Simulation summary

At the DFT (r2SCAN) level, Sc3MgRh4 (R-3m) shows an imaginary dielectric function ε2 (interband only) at 0.5 eV of 39, an imaginary dielectric function ε2 (interband only) at 0.75 eV of 51, an imaginary dielectric function ε2 (interband only) at 1 eV of 51, an imaginary dielectric function ε2 (interband only) at 1.25 eV of 32, an imaginary dielectric function ε2 (interband only) at 1.5 eV of 20 and an imaginary dielectric function ε2 (interband only) at 2 eV of 11.

According to DFT (r2SCAN), YScP2 (R-3m) has an imaginary dielectric function ε2 (interband only) at 0.5 eV of 1.3, an imaginary dielectric function ε2 (interband only) at 0.75 eV of 0.34, an imaginary dielectric function ε2 (interband only) at 1 eV of 5.4, an imaginary dielectric function ε2 (interband only) at 1.25 eV of 13, an imaginary dielectric function ε2 (interband only) at 1.5 eV of 14 and an imaginary dielectric function ε2 (interband only) at 2 eV of 11.